Computed values

At the HSE06 ΔSCF on r2SCAN+rVV10 geometries level, a surface O atom (bonded to H and Si, and to Al of the adsorbate; donating an H bond to O; 0.1 Å below the adsorbate-free surface's top heavy atom) beside the adsorbed product of the step O-AlMe(OiPr)* + NH3 → O-Al(NH2)(OiPr)* + CH4 (earlier: AlMe2(OiPr) monomer binds at O-H and loses Me as CH4) on α-cristobalite SiO2(101) with 4.9 Q³ silanols/nm² (coverage 0.61 per nm²) (remark: its lab check passed, but had no case like this; the product may have lower forms) shows an O 1s core-level binding energy (CLBE, from the surface's pre-adsorption vacuum level, aligned to one measured peak) of 539.99 eV and a ΔE_B(O 1s) relative to the substrate line of 2.04 eV.

At the HSE06 ΔSCF on r2SCAN+rVV10 geometries level, a surface O atom (bonded to H and Al, and to Ti of the adsorbate; 0.7 Å below the adsorbate-free surface's top heavy atom) beside intact adsorbed TiBr4 on amorphous Al2O3 with 7.2 OH groups/nm² (coverage 0.90 per nm²) (remark: its lab check passed, but had no case like this; one small patch, and a learned potential made the glass; the surface is metastable, as it has a lower form; partly dissociated, with a bond stretched by over 18%; a bond of the surface opens) shows an O 1s core-level binding energy (CLBE, from the surface's pre-adsorption vacuum level, aligned to one measured peak) of 536.85 eV and a ΔE_B(O 1s) relative to the substrate line of 0.86 eV.

According to PBEsol ΔSCF on r2SCAN+rVV10 geometries, a surface O atom (bonded to H and 2 Hf, and to Hf of the adsorbate; donating an H bond to O; 2.5 Å below the adsorbate-free surface's top heavy atom) beside intact adsorbed HfF4 on amorphous HfO2 with 6.7 OH groups/nm² (coverage 0.84 per nm²) (remark: its lab check passed, but had no case like this; one small patch, and a learned potential made the glass) has an O 1s core-level binding energy (CLBE, from the surface's pre-adsorption vacuum level, aligned to one measured peak) of 535.77 eV and a ΔE_B(O 1s) relative to the substrate line of 1.25 eV.

At the r2SCAN ΔSCF on r2SCAN+rVV10 geometries level, an O atom (in C5H2F6O2; bonded to C, and to Si of the surface; accepting an H bond from O) of reacted hexafluoroacetylacetone (enol) (inserted into a surface Si-Si bond) on Si(100)(2×1) with 0.5 ML OH and 0.5 ML H paired on each dimer, with OH confined to one side of the row (coverage 0.85 per nm²) (remark: its lab check passed, but had no case like this; other products may be lower) shows an O 1s core-level binding energy (CLBE, from the surface's pre-adsorption vacuum level, aligned to one measured peak) of 536.79 eV.

According to PBEsol ΔSCF on r2SCAN+rVV10 geometries, a surface O atom (bonded to 3 Ru, and to Mo of the adsorbate; level with the adsorbate-free surface's top heavy atom) beside intact adsorbed MoOCl4 on Ru(0001) surface with a 1/4 ML p(2×2) oxygen adlayer in hcp hollow sites (coverage 0.99 per nm²) (remark: its lab check passed, but had no case like this; at best metastable, as a reacted form is lower) has an O 1s core-electron binding energy (CEBE) from E_F on a scale anchored to one measured line of 531.23 eV.

According to PBEsol ΔSCF on r2SCAN+rVV10 geometries, an O atom (in CO; bonded to C) of the adsorbed product of the step CoCp(CO)2 → Co(C5H5)(CO)* + CO* on clean Ir(111) (coverage 0.98 per nm²) (remark: its lab check passed, but had no case like this; the product may have lower forms) has an O 1s core-electron binding energy (CEBE) from E_F on a scale anchored to one measured line of 530.28 eV.

At the r2SCAN ΔSCF on r2SCAN+rVV10 geometries level, a surface O atom (bonded to Ga, and to Si of the adsorbate; 0.4 Å below the adsorbate-free surface's top heavy atom; one of 2 alike) beside the adsorbed product of the step O-H* + O-SiMe2(NMe2)* → (O)2SiMe2* + HNMe2 (earlier: SiMe2(NMe2)2 binds at O-H and loses NMe2 as HNMe2) on amorphous InGaZnO4 with 6.9 OH groups/nm² (coverage 0.86 per nm²) (remark: its lab check passed, but had no case like this; one small patch, and a learned potential made the glass; the surface is metastable, as it has a lower form; the product may have lower forms) shows an O 1s core-level binding energy (CLBE, from the surface's pre-adsorption vacuum level, aligned to one measured peak) of 535.40 eV, a ΔE_B(O 1s) relative to the substrate line of 0.85 eV, an initial-state component of the O 1s binding energy shift with respect to the substrate line of -0.20 eV and an O 1s core-level shift from the substrate line (final-state part only) of 1.05 eV.